Computed values

RPBE-D3//r2SCAN+rVV10 predicts that (benzene)(1,3-cyclohexadiene)ruthenium adsorbed on dried amorphous SiO2, with strained, exposed Si and 1.4 free OH per nm² (coverage 0.69 per nm², intact) (remark: the same calculation in r2SCAN+rVV10 missed its lab check; one small patch, and a learned potential made the glass; the surface is metastable, as it has a lower form) has an adsorption energy E$_{ads}$ (negative = exothermic) of -0.99 eV. scalar-relativistic Hartree-Fock gives an isolated pair of neutral S and V atoms (lowest electronic state found, head-on collision, by centre-of-mass energy) (remark: not checked against measurements) a turning-point distance for a collision energy of 1 eV of 1.728 angstrom, a turning-point distance for a collision energy of 3 eV of 1.640 angstrom, a turning-point distance for a collision energy of 10 eV of 1.459 angstrom, a turning-point distance for a collision energy of 30 eV of 1.209 angstrom, a turning-point distance for a collision energy of 100 eV of 0.925 angstrom and a turning-point distance for a collision energy of 300 eV of 0.701 angstrom. RPBE ΔSCF on r2SCAN+rVV10 geometries gives a surface Ru atom (bonded to 9 Ru, and to Sn of the adsorbate; 1.2 Å below the adsorbate-free surface's top heavy atom) beside intact adsorbed Sn(NMe2)4 on Ru(0001)-(2×2) with 0.25 ML of O in hcp sites (coverage 0.99 per nm²) (remark: its lab check passed, but had no case like this; at best metastable, as a reacted form is lower; a bond of the surface opens) a Ru 3d5/2 core-electron binding energy (CEBE) from E$_F$ on a scale anchored to one measured line of 279.71 eV and a XPS chemical shift of Ru 3d5/2 from the substrate component of -0.28 eV. LAK on r2SCAN geometries predicts that a Zn atom (neighbours O at 1.92, 1.94 and 2.00 Å; H at 1.62 Å; nearest metal Ga at 2.98 Å; 1.62 Å from the defect) at interstitial H (charge -1; as H on metal; nearest metals Zn at 1.6 Å, In at 1.8 Å, Ga at 2.5 Å, Zn at 3.0 Å and In at 3.2 Å) in amorphous InGaZnO4 (cooled at 270 K/ps) (remark: such values missed their lab check; a learned potential made the glass; usually not the lowest form at this charge) has a nuclear quadrupole coupling constant C_Q of ⁶⁷Zn of 11.0 MHz and an EFG asymmetry parameter η of 0.61. r2SCAN + defect scattering theory predicts that Cl$_\text{i}$ in osmium monosilicide (Pm$\bar{3}$m, cubic) (remark: not checked against measurements; may not be converged with the cell's size; spin-orbit coupling would change it) has a dρ_0/dc (c → 0) of 18.8 μΩ cm per at.%. PBEsol gives polar o-Hf$_{0.5}$Zr$_{0.5}$O$_2$ with 6.25% of the cations replaced by Si ((111) film at -1% biaxial strain, one quasi-random Hf15Zr15Si2O64 cell, uniform polarization reversal through the tetragonal structure) (remark: the same calculation in r2SCAN+rVV10 missed its lab check; the tetragonal structure is distorted; real films switch at far lower fields) an E$_c$ (intrinsic, max. path slope, forward) of 10.4 MV/cm and an intrinsic E$_c$ from the steepest slope of the path (backward) of 8.5 MV/cm. LAK on r2SCAN geometries predicts that an In atom (bonded to 6 O; 3.28 Å from the defect) at interstitial H (charge -1; as a hydroxyl; nearest metals In at 2.4 Å, Ga at 2.5 Å, In at 2.5 Å, In at 2.7 Å and Ga at 3.0 Å) in amorphous In-Ga-O with In:Ga = 1:1 (remark: such values missed their lab check, which had only other elements; a learned potential made the glass; metals trap two of the electrons, and in HSE06 such forms are almost never as stable as charge +1; includes a lasting rearrangement of the glass) has an indium-115 quadrupolar coupling C_Q of -317 MHz. harmonic transition-state theory on optB88-vdW//rev-vdW-DF2 predicts that the surface dissociation step N$_2$(ad) → 2 N(ad) on rhodium(111) with a pre-existing oxygen coverage of 9.9 atoms per nm² (1.01 nm² cell) (remark: the same calculation in rev-vdW-DF2 missed its lab check on clean surfaces' barriers; the layer rearranges into a higher form than its reference, and a lower one may exist; the barrier may be too high, as the path starts above the reactants' lowest state; the search may have missed a lower arrangement of the layer) has a 300 °C reverse rate constant per site at unit coverages, log10(k/s⁻¹) of 1.4. ωB97M-V/SMD//B3LYP-D4 with no outer waters gives [Ce(H$_3$SiO$_4$)(H$_2$O)$_7$]3+ (solvent: water) (square antiprismatic, singlet, ligand bound by 1 O, protonated at O ×3; ligand, in any protonation state: silicate) an ε$_{HOMO}$ of -11.948 eV, an energy of the lowest unoccupied molecular orbital (which may be diffuse) of -2.755 eV, a continuum solvation free energy ΔG$_{solv}$ of -1829.8 kJ/mol and a molecular dipole moment referenced to the center of mass of 15.42 D. HSE06+rVV10 on r2SCAN+rVV10 geometries predicts that single Y atom on freestanding pristine monolayer GaS (remark: the same calculation in r2SCAN+rVV10 missed its lab check) has an E$_{TS}$ − E$_{free}$ atom for penetration through the sheet of -1.09 eV. ωB97M-V/SMD//B3LYP-D4 with no outer waters predicts that the uncharged aqueous species [Ti(C$_2$H$_4$NO$_2$)(OH)$_3$(H$_2$O)] (distorted octahedral, singlet, ligand bound by 1 O on N and 1 carbonyl O, protonated at amide N; ligand, in any protonation state: acetohydroxamate) has a Wiberg bond order from Ti to the ligand's O on N of 0.58, a Wiberg bond order from Ti to the ligand's carbonyl O of 0.37, a smallest Wiberg bond order among the Ti–OH bonds of 0.91, a highest Wiberg bond index (WBI) between Ti and a hydroxide ligand of 0.94 and a titanium–water Wiberg bond order (WBO) of 0.20. scalar-relativistic r2SCAN gives an isolated pair of neutral Ca and Mo atoms (lowest electronic state found, spin-unrestricted) a number of unpaired electrons (n$_α$ − n$_β$) at r = 0.7 Å of 0.00, a number of unpaired electrons (n$_α$ − n$_β$) at r = 0.8 Å of 0.00, a number of unpaired electrons (n$_α$ − n$_β$) at r = 0.9 Å of 0.00, a number of unpaired electrons (n$_α$ − n$_β$) at r = 1 Å of 2, a number of unpaired electrons (n$_α$ − n$_β$) at r = 1.1 Å of 2 and a number of unpaired electrons (n$_α$ − n$_β$) at r = 1.2 Å of 2. LAK on r2SCAN geometries predicts that c-Ge (Fd-3m) at a substitutional N doping level of 2.0×10²⁰ cm⁻³ (atomic fraction 0.463%) (periodic array of neutral dopants, at the undoped r2SCAN lattice, no spin-orbit coupling, conduction band edge taken at L) (remark: not checked against measurements) has a computed centre of gravity of the minority-spin impurity band in the band gap above the top of the valence band of 0.51 eV, a computed onset of the impurity band in the gap (minority spin, VBM set to zero) of 0.18 eV, a computed minority-spin in-gap impurity band maximum above the valence band edge of 0.59 eV, a filling fraction of the minority-spin dopant-induced band in the bandgap of 10 %, a N-projected weight of the in-gap impurity band (minority spin) of 9 % and an in-gap IB weight on the NN atoms of N (minority spin, ↓) of 27 %. r2SCAN gives interstitial H in amorphous In-Zn oxide (In:Zn = 1:5) (charge -1, as a hydroxyl whose O is bonded to Zn at 1.95 Å, In at 2.23 Å, with the next O 1.63 Å from H) (remark: a learned potential made the glass; this method's wavenumbers just missed their lab check) a ν_O-H (harmonic) of 3066 cm-1, a d_O-H of 0.996 angstrom and a Bader charge on H of 0.60 e. DD-PBE0 on HSE06 geometries gives the C$_\text{O}$-V$_\text{O}$ complex in monoclinic hafnium oxide (P2$_1$/c, monoclinic) (charge +1, spin 1/2, on the O site with 4 Hf at a mean 2.20 Å and the O site with 3 Hf at a mean 2.08 Å, about C1 symmetry, nucleus: Hf with 6 O at 2.05 to 2.28 Å and 1 C at 2.37 Å, 2.37 Å from the atom with the most spin) (remark: this charge is never the stable one; the isotropic part lacks core polarization) an isotropic component of the ¹⁷⁷Hf hyperfine tensor of 28.5 MHz and a ¹⁷⁷Hf dipolar HFC A$_{dip}$ (A∥ = A$_{iso}$ + 2A_dip) of 5.60 MHz. harmonic transition-state theory on optB88-vdW//rev-vdW-DF2 gives the reaction BH* → B* + H* on Mo(110) precovered with 10.7 F per nm² (1.12 nm² cell) (remark: the same calculation in rev-vdW-DF2 missed its lab check on clean surfaces' barriers; the layer rearranges into a higher form than its reference, and a lower one may exist; the layer has a lower arrangement that the search missed; the barrier may be too high, as the path starts above the reactants' lowest state) a lg(k$_{fwd}$/s⁻¹) at 200 °C of 4.8, a lg(k$_{fwd}$/s⁻¹) at 300 °C of 6.2 and a lg(k$_{fwd}$/s⁻¹) at 400 °C of 7.1.